Calculated properties

SevenNet-l3i5 (machine-learned potential) predicts that stannite Cu₂CoSiS₄ (remark: not the ground state; without LO-TO splitting) has a highest optical phonon frequency at Γ of 458 cm-1.
MACE-MPA-0 (machine-learned potential) predicts that Ge4 Si1 Sn1 in P3m1 (remark: without LO-TO splitting) has a highest optical phonon frequency at Γ of 323 cm-1.
DFT (LDA) predicts that Al1 In1 P2 in R3m (remark: without LO-TO splitting) has a highest optical phonon frequency at Γ of 447 cm-1.
DFT-r2SCAN gives S2 Se1 Te1 Zn4 in Pm (uniaxial [100] strain of +0.8%) (remark: without LO-TO splitting) a highest optical phonon frequency at Γ of 307 cm-1.